According to DFT-r2SCAN, AlScLa$_{2}$O$_{6}$ [P2$_{1}$/c] has a max. phonon frequency of 720 1/cm, an average phonon frequency ⟨ω⟩ of 343 1/cm, an equivalent Debye temperature for the first phonon frequency moment of 658 K, a width of the widest forbidden frequency range between phonon bands of 30 1/cm, a ZPE of 63.8 meV atom⁻¹ and a c$_{v}$ at 298 K of 0.436 kJ/(kg K).
According to DFT-r2SCAN, Sr$_{3}$LiSbO$_{6}$ [R-3c] has a max. phonon frequency of 680 1/cm, a maximum ω$_{LO}$(Γ) of 678 1/cm, an average phonon frequency ⟨ω⟩ of 295 1/cm, an equivalent Debye temperature for the first phonon frequency moment of 566 K, a width of the widest forbidden frequency range between phonon bands of 52 1/cm and a ZPE of 54.9 meV atom⁻¹.
According to r²SCAN+rVV10, C$_{2}$H$_{6}$KN$_{4}$O$_{4}$P [Fdd2] has a max. phonon frequency of 3573 1/cm, a maximum ω$_{LO}$(Γ) of 3573 1/cm, an average phonon frequency ⟨ω⟩ of 992 1/cm, an equivalent Debye temperature for the first phonon frequency moment of 1902 K, a width of the widest forbidden frequency range between phonon bands of 1538 1/cm and a ZPE of 184.4 meV atom⁻¹.
According to DFT-r2SCAN, ZnMg$_{2}$O$_{3}$ [Cmc2$_{1}$] has a max. phonon frequency of 692 1/cm, a maximum ω$_{LO}$(Γ) of 692 1/cm, an average phonon frequency ⟨ω⟩ of 377 1/cm, an equivalent Debye temperature for the first phonon frequency moment of 723 K, a width of the widest forbidden frequency range between phonon bands of 9 1/cm and a ZPE of 70.1 meV atom⁻¹.